1. bare Cu(111), reaction HfCp(NMe2)3 → C11H22HfN3* + H* (by C-H scission; HfCp(NMe2)3 = (cyclopentadienyl)tris(dimethylamido)hafnium) at a full inhibitor layer of 1,2,4-triazole (bound by triazole → C2H2N3* + ½ H2; 5.4 per nm²), less one molecule per cell,, 1.48 nm² cell, gas at 10 Pa: transition-state theory on r2SCAN+rVV10 (remark: not checked against measurements; assumes that the H is carried off; the inhibitors move aside, over an unknown barrier; with estimated vibrations) lg(r<sub>net</sub> / s⁻¹) per site, competing pathways excluded, T = 150 °C 4.1, lg(r<sub>net</sub> / s⁻¹) per site, competing pathways excluded, T = 250 °C 4.1, lg(r<sub>net</sub> / s⁻¹) per site, competing pathways excluded, T = 350 °C 3.8
2. gas-phase dissociative electron attachment e⁻ + InCl(NEt2) → InCl + NEt2⁻: B2GP-PLYP-D3(BJ)//ωB97X-D3(BJ) (remark: not checked against measurements) thermochemical threshold at 0 K -0.09 eV
3. amorphous In-Zn oxide (In:Zn = 1:5), O atom (bonded to 3 Zn; to 4 Zn without the defect; 1.54 Å from the defect) at interstitial H (charge +1; as a hydroxyl; nearest metals Zn at 2.4 Å, Zn at 2.4 Å, Zn at 2.4 Å, Zn at 2.5 Å and Zn at 2.5 Å): r²SCAN (remark: not checked against measurements; a learned potential made the glass; without the cell's charged background, about 0.2 eV higher per unit of positive charge; with the core hole its sign may differ) initial-state oxygen 1s core-electron binding energy minus its mean value in the film without defects -0.12 eV, ΔE<sub>B</sub>(O 1s, initial state) with respect to the same site in the defect-free cell -0.23 eV
4. monoclinic hafnium(IV) oxide, Mo<sub>i</sub> defect, spin-polarized, total moment 0 μB at charge state +6 and 1 μB at charge state +5: DD-r2SCAN (remark: an unsure charge correction; the host also self-traps holes; such barriers missed their lab check, and real ones can be far lower) classical hole-capture energy barrier from the crossing of the configuration-coordinate curves, initial charge +5 0.03 eV, Marcus hole-capture barrier, q = +5 0.03 eV